DFT results

Q: What does HSE06@PBE give for LiCa4GaAs4 (Cm)?
A: The calculated Eg (direct) is 0.797 eV.